{"formula": "reaction Ru(CH3)Cp(CO)2* + O* → Ru(CH2)Cp(CO)2* + OH* on Ru(0001)", "xc": "rev-vdW-DF2", "C-H bond length in the transition state (breaking bond) [Å]": 1.44, "d_TS(H-O), forming bond [Å]": 1.27, "magnitude of the imaginary frequency at the transition state in the rigid-slab approximation [cm^-1]": 1475, "total net Bader charge of the adsorbed species in the TS geometry [e]": -1.53, "ZPVE correction to the forward barrier height [eV]": -0.17}